DFT results

Q: What does DFT (PBE) give for AlGaNP (Pc) (2 + 2 superlattice)?
A: The avg. NN distance (Al) is 1.961 Å and the avg. NN distance (Ga) is 2.062 Å.

Task: estimate the DFT (PBEsol) result for Al4N2PAs (Pm).
Answer: avg. NN distance (Al) 1.979 Å